c-indium oxide, Sn–Zn defect pair (Sn_In–Zn_In), charge +1, spin 1/2, on the In site with 6 O at a mean 2.19 Å and the In site with 6 O at a mean 2.19 Å, about C1 symmetry, nucleus: Zn with 4 O at 2.01 to 2.15 Å, part of the defect, 2.63 Å from the atom with the most spin by PBEsol on HSE06 geometries (remark: a lower, rearranged state exists; the sign means little, as η is near 1) => quadrupole coupling eQVzz/h of ⁶⁷Zn -9.00 MHz
α-cristobalite SiO2(101) with 2.4 OSiMe3 and 2.4 OH per nm², Cl atom (bonded to Sn; Cl-Sn 2.34 Å) of intact adsorbed SnCl4, coverage 0.61 per nm² by HSE06 ΔSCF on r2SCAN+rVV10 geometries (remark: not checked against measurements; one of several forms of this termination) => core-level Cl 2p3/2 binding-energy shift (relative to Cl bonded to Sn in gaseous SnCl4) -2.24 eV
HfO2 (space group Pca21), Al on Hf's site next to a vacancy of O, charge 0, spin 1/2, on the O site with 4 Hf at a mean 2.18 Å, about C1 symmetry, nucleus: Hf with 6 O at 2.03 to 2.25 Å, 3.42 Å from the atom with the most spin by DD-PBE0 on HSE06 geometries (remark: the electron may be partly the host's own) => net spin on the atom (in its Voronoi cell) 0.143 electrons
ligand loss on Rh(100) (Rh(acac)3* → Rh(acac)2* + acac*), acac: acetylacetonate by RPBE//rev-vdW-DF2 (remark: DFT didn't follow the whole path) => energy of the transition state relative to the gas-phase reactant 1.64 eV
SiH3SiH2 adsorbed on Si-terminated CoSi2(111) precovered with 2.7 Me-amd per nm², 1.49 nm² cell, Me-amd: N,N'-dimethylacetamidinate by RPBE//rev-vdW-DF2 (remark: the same calculation in rev-vdW-DF2 missed its lab check on clean surfaces; the layer rearranges into a higher form than its reference, and a lower one may exist; a bond is so stretched that an adsorbate may be little more than its pieces; the layer has a lower arrangement that the search missed; the clean surface was searched harder than the layer; the clean surface's cell may differ in width) => change in adsorption energy from the clean surface (positive if weaker) 1.28 eV
nickel monosilicide (NiSi) (space group Pnma, no. 62), As-F complex (substitutional As and off-center substitutional F on two Si sites), MnP type structure, 96-site supercell, 2.76 Å apart, on lattice sites 3.16 Å apart, sharing 2 host neighbours, F beside 3 Ni by RPBE on rescaled r2SCAN geometries (remark: not checked against measurements; may include binding to the vacancy beside F; the interaction reaches far, so further shells and periodic images may matter) => binding energy (positive if they attract) 0.157 eV
CH₃CH₂I on Ru(0001) with 1.3 cod nm⁻² preadsorbed, 1.59 nm² cell, cod: 1,5-cyclooctadiene by optB88-vdW//rev-vdW-DF2 (remark: the same calculation in rev-vdW-DF2 missed its lab check on clean surfaces) => adsorption energy (negative if bound) -1.24 eV
amorphous silicon oxycarbide with 9% C and no H (modelled as Si42C10O64), reaction Si-O + H2S → Si-SH + H-O of one molecule with one Si-O bond, at one 1.67 Å bond picked for a low transition state and for a low product, with the attacked Si bonded to 4 O, and the leaving O to 2 Si at an angle of 133° to the bond by rev-vdW-DF2 on r2SCAN+rVV10 geometries (remark: the same calculation in r2SCAN+rVV10 missed its lab check on reaction energies; the glass is a bond-switching model) => reaction energy (from the free gas and the empty glass, negative if favourable) -0.61 eV